Simulation summary

Compound & Space group & System & Method & ⟨d$_{NN}$⟩ [Å] & Geometric thickness (center to center of the outermost atoms) [Å] & avg. interlayer spacing [Å] \\
\hline
NbSnS3Se & Cm & sheet, 2 layers & r2SCAN+D3(BJ) & 2.476 & 8.996 & 5.908 \\